Calculated properties

With r²SCAN+rVV10, we obtain for the reaction MoCl5 → MoCl4* + Cl* at a full inhibitor layer of trimethoxy(propyl)silane (bound by Si(nPr)(OMe)3 → SiC5H13O2* + CH2O* + ½ H2; 2.0 per nm²) on clean tungsten (110) surface (simulation cell cross-section 1.48 nm²) (remark: an unconfirmed saddle; the reference layer relaxed to a lower form) a d(Mo–Cl) of the reacting pair at the TS of 2.96 angstrom, a d(Mo–W) of the reacting pair at the TS of 3.22 angstrom and a d(Cl–W) of the reacting pair at the TS of 3.48 angstrom.

Calculations on the reaction MoCl5 → MoCl4* + Cl* at a full inhibitor layer of diethyl sulfide (bound by Et2S → C2H5S* + C2H5*; 2.6 per nm²), less one molecule per cell, on bare Mo(110) (1.54 nm² cell) with r²SCAN+rVV10 (remark: an unconfirmed saddle; the inhibitors move aside, over an unknown barrier; the reference layer relaxed to a lower form) yield a transition-state Mo-Cl distance of the reacting pairs, shorter of the two of 2.46 angstrom, a longer active Mo-Cl distance in the transition state of 3.13 angstrom and a reacting Mo–Mo distance in the transition state of 2.66 angstrom.